Computed values

DFT-PBEsol predicts that Ta6NiGe2 in P-62m (remark: doubtful: the average over energy may be far from the value at the Fermi level itself, and can even change the other way) has a density of states N(E) averaged over approximately E_F ± 0.4 eV of 0.601 states/eV per atom.

hybrid DFT (HSE06) gives the (100) surface of Pt2ZnGa2 in P4/mbm (10.4 Å film) a WF of 4.8 eV.

CAM-B3LYP predicts that a K-on-Rb substitution in OsRbCsO4 in No. 82 (1 out of 4) has a theoretical largest gap near E_F of 5.844 eV and a theoretical occupied-unoccupied gap of 5.844 eV.

OFR2 predicts that TiZnIn2 in P4/mmm has a density of states N(E) averaged over approximately E_F ± 0.4 eV of 0.388 states/eV per atom.

DFT (r2SCAN) predicts that MoAgCl6 in R-3 has a lattice parameter along the a axis of 6.187 Å and a c-axis length of 17.10 Å.

MACE-MPA-0 (machine-learned potential) gives AgAu5In2 in C2 an atomic volume of 19 Å^3/atom.

hybrid DFT (HSE06) predicts that a (100) slab of TiPtPdAu in I-4m2 (7.9 Å thick film) has a WF of 4.7 eV.

r2SCAN+rVV10 predicts that a (100) slab of Nb4CrN5 in I4/m (10.3 Å thick film) (remark: doubtful: it includes the strain energy of another functional's geometry) has a surface formation energy of 2.0 J/m².

hybrid DFT (HSE06) gives a (11-20) slab of ordered MgS0.5Te0.5 in R3m (12.8 Å thick film) a theoretical minimum direct band gap of 2.987 eV.

DFT (r2SCAN) predicts that a neutral Mo-on-I antisite (site 2 of 4) in MoI3 in Pmmn (32-atom cell) has a net spin magnetisation per cell of 1 μB and a maximum atom-resolved spin moment of 2.223 μB.

hybrid DFT (HSE06) predicts that a (110) slab of Pd8Si2S in C2/m (3.8 Å thick film) has a theoretical VBM–CBM gap of 0.0 eV.

TM gives a (11-20) slab of Ni2AgCuIn2 in P3m1 (8.7 Å thick film) a density of states N(E) averaged over approximately E_F ± 0.2 eV of 0.598 states/eV per atom.